According to transition-state theory on r2SCAN+rVV10, a single W atom adsorbed on the Cu(111) surface at 1/4 ML S coverage (remark: not checked against measurements; the added element's arrangement is assumed; the prefactor is assumed, and may be tenfold off) has a single-path hopping rate in the most favorable direction at 25 °C of 2.4e-18 s⁻¹, a single-path hopping rate in the most favorable direction at 100 °C of 3.9e-12 s⁻¹, a single-path hopping rate in the most favorable direction at 250 °C of 5.1e-05 s⁻¹ and a single-path hopping rate in the most favorable direction at 400 °C of 0.48 s⁻¹.
According to transition-state theory on RPBE with r2SCAN+rVV10's prefactor, an adsorbed Mo monomer on Ru(0001) stretched biaxially by 1.5% (remark: not checked against measurements) has a single-path hopping rate in the most favorable direction at 25 °C of 1600 s⁻¹, a single-path hopping rate in the most favorable direction at 100 °C of 120000 s⁻¹, a single-path hopping rate in the most favorable direction at 250 °C of 1.5e+07 s⁻¹ and a single-path hopping rate in the most favorable direction at 400 °C of 2.3e+08 s⁻¹.
According to transition-state theory on r2SCAN+rVV10, a single Cu adatom on bare α-quartz SiO2(0001), closed by siloxane bridges (remark: this method missed its lab check on barriers; the prefactor is assumed, and may be tenfold off) has a single-path hopping rate in the most favorable direction at 25 °C of 1.7e+11 s⁻¹.
At the transition-state theory on r2SCAN+rVV10 level, an isolated V atom on a single MoS<sub>2</sub> layer (remark: this method missed its lab check on barriers) shows a single-path hopping rate in the most favorable direction at 25 °C of 45 s⁻¹, a single-path hopping rate in the most favorable direction at 100 °C of 8200 s⁻¹, a single-path hopping rate in the most favorable direction at 250 °C of 3.1e+06 s⁻¹ and a single-path hopping rate in the most favorable direction at 400 °C of 8.4e+07 s⁻¹.
According to transition-state theory on RPBE with PBEsol's prefactor, one adsorbed Mo atom on an W(211) substrate (remark: the same calculation in r2SCAN+rVV10 missed its lab check on barriers) has a single-path hopping rate in the most favorable direction at 25 °C of 1.1 s⁻¹, a single-path hopping rate in the most favorable direction at 100 °C of 340 s⁻¹, a single-path hopping rate in the most favorable direction at 250 °C of 240000 s⁻¹ and a single-path hopping rate in the most favorable direction at 400 °C of 9e+06 s⁻¹.
According to transition-state theory on r2SCAN+rVV10, a single Zn adatom on Si(111), with one H on each top Si atom (remark: this method missed its lab check on barriers; the prefactor is assumed, and may be tenfold off; only a scale, as the barrier is under 3 kT) has a single-path hopping rate in the most favorable direction at 25 °C of 3.7e+12 s⁻¹, a single-path hopping rate in the most favorable direction at 100 °C of 5.2e+12 s⁻¹, a single-path hopping rate in the most favorable direction at 250 °C of 8.2e+12 s⁻¹ and a single-path hopping rate in the most favorable direction at 400 °C of 1.1e+13 s⁻¹.
At the transition-state theory on PBEsol with r2SCAN+rVV10's prefactor level, a single Ru adatom on Mo(110) with Pt in a quarter of its top layer (remark: not checked against measurements; the added element's arrangement is assumed) shows a single-path hopping rate in the most favorable direction at 25 °C of 6e-07 s⁻¹, a single-path hopping rate in the most favorable direction at 100 °C of 0.0030 s⁻¹, a single-path hopping rate in the most favorable direction at 250 °C of 48 s⁻¹ and a single-path hopping rate in the most favorable direction at 400 °C of 10000 s⁻¹.
According to transition-state theory on rev-vdW-DF2 with r2SCAN+rVV10's prefactor, an isolated F atom on a single WSe<sub>2</sub> layer (remark: the same calculation in r2SCAN+rVV10 missed its lab check on barriers) has a single-path hopping rate in the most favorable direction at 25 °C of 2.1e+11 s⁻¹.
At the transition-state theory on r2SCAN+rVV10 level, one adsorbed Mn atom on an Ir(111) substrate (remark: this method missed its lab check on barriers) shows a single-path hopping rate in the most favorable direction at 25 °C of 2.2e+09 s⁻¹, a single-path hopping rate in the most favorable direction at 100 °C of 9.1e+09 s⁻¹, a single-path hopping rate in the most favorable direction at 250 °C of 4.5e+10 s⁻¹ and a single-path hopping rate in the most favorable direction at 400 °C of 1.1e+11 s⁻¹.
According to transition-state theory on RPBE with r2SCAN+rVV10's prefactor, a single H adatom on bare TiN(100) (remark: the same calculation in r2SCAN+rVV10 missed its lab check on barriers; the program warned about an electronic state) has a single-path hopping rate in the most favorable direction at 25 °C of 10000 s⁻¹, a single-path hopping rate in the most favorable direction at 100 °C of 650000 s⁻¹, a single-path hopping rate in the most favorable direction at 250 °C of 7.7e+07 s⁻¹ and a single-path hopping rate in the most favorable direction at 400 °C of 1.1e+09 s⁻¹.
At the transition-state theory on RPBE with r2SCAN+rVV10's prefactor level, a single Ti adatom on Ta(110) (remark: the same calculation in r2SCAN+rVV10 missed its lab check on barriers; functionals disagree on its spin) shows a single-path hopping rate in the most favorable direction at 25 °C of 1.4e+08 s⁻¹, a single-path hopping rate in the most favorable direction at 100 °C of 9.7e+08 s⁻¹, a single-path hopping rate in the most favorable direction at 250 °C of 8.7e+09 s⁻¹ and a single-path hopping rate in the most favorable direction at 400 °C of 2.9e+10 s⁻¹.
According to transition-state theory on r2SCAN+rVV10 with RPBE's prefactor, a single Ru adatom on Co(0001) with Cr in a quarter of its top layer (remark: not checked against measurements; functionals disagree on its spin; the added element's arrangement is assumed) has a single-path hopping rate in the most favorable direction at 25 °C of 32 s⁻¹, a single-path hopping rate in the most favorable direction at 100 °C of 4900 s⁻¹, a single-path hopping rate in the most favorable direction at 250 °C of 1.5e+06 s⁻¹ and a single-path hopping rate in the most favorable direction at 400 °C of 3.6e+07 s⁻¹.
At the transition-state theory on PBEsol with r2SCAN+rVV10's prefactor level, one adsorbed Ru atom on an Nb(100) substrate (remark: the same calculation in r2SCAN+rVV10 missed its lab check on barriers) shows a single-path hopping rate in the most favorable direction at 25 °C of 1.2e-12 s⁻¹, a single-path hopping rate in the most favorable direction at 100 °C of 1e-07 s⁻¹, a single-path hopping rate in the most favorable direction at 250 °C of 0.041 s⁻¹ and a single-path hopping rate in the most favorable direction at 400 °C of 53 s⁻¹.
According to transition-state theory on PBEsol with r2SCAN+rVV10's prefactor, one adsorbed Mo atom on an Al(110) substrate (remark: the same calculation in r2SCAN+rVV10 missed its lab check on barriers; the adatom is metastable, as it's lower once it enters or rearranges the surface; the prefactor is assumed, and may be tenfold off) has a single-path hopping rate in the most favorable direction at 25 °C of 1.2e+06 s⁻¹, a single-path hopping rate in the most favorable direction at 100 °C of 2.5e+07 s⁻¹, a single-path hopping rate in the most favorable direction at 250 °C of 8.2e+08 s⁻¹ and a single-path hopping rate in the most favorable direction at 400 °C of 5.7e+09 s⁻¹.
According to transition-state theory on PBEsol with r2SCAN+rVV10's prefactor, Cu on 1L 1T-HfS<sub>2</sub> (one adsorbed atom) (remark: the same calculation in r2SCAN+rVV10 missed its lab check on barriers) has a single-path hopping rate in the most favorable direction at 25 °C of 130 s⁻¹, a single-path hopping rate in the most favorable direction at 100 °C of 16000 s⁻¹, a single-path hopping rate in the most favorable direction at 250 °C of 3.9e+06 s⁻¹ and a single-path hopping rate in the most favorable direction at 400 °C of 8.2e+07 s⁻¹.
At the transition-state theory on PBEsol with r2SCAN+rVV10's prefactor level, one adsorbed Ti atom on an Pt(111) substrate (remark: the same calculation in r2SCAN+rVV10 missed its lab check on barriers) shows a single-path hopping rate in the most favorable direction at 25 °C of 1.5e+08 s⁻¹, a single-path hopping rate in the most favorable direction at 100 °C of 1.2e+09 s⁻¹, a single-path hopping rate in the most favorable direction at 250 °C of 1.2e+10 s⁻¹ and a single-path hopping rate in the most favorable direction at 400 °C of 4.4e+10 s⁻¹.